CsIrSe2 (space group P63/mmc); DFT (r2SCAN); low-frequency dielectric constant: 11
B3 magnesia; DFT-PBEsol; G_H: 45.95 GPa; polycrystalline Young's modulus (Hill): 122.5 GPa; elastic stiffness constant C11: 148.0 GPa; elastic stiffness constant C12: 109.2 GPa; elastic stiffness constant C44: 80.80 GPa; maximum zone-centre vibrational frequency of the computational cell: 523.2 1/cm [measured: MgO (periclase, Fm-3m): shear modulus 130.8 GPa (single crystal, 298 K, Hill average from single-crystal moduli); MgO (rock-salt, Fm-3m): Young's modulus 300 GPa]